Simulation summary

Titanium at the hafnium position (Ti_Hf) in monoclinic HfO2 (charge -2, spin 1, about C1 symmetry, nucleus: Hf with 7 O at 1.97 to 2.29 Å, 3.92 Å from the atom with the most spin) was studied in DD-PBE0 on HSE06 geometries (remark: hardly checked against measurements for such a metal; the isotropic part lacks core polarization), where its ¹⁷⁷Hf isotropic hyperfine parameter a_iso equals 2.20 MHz and its b(¹⁷⁷Hf) in A∥ = a + 2b equals -0.15 MHz.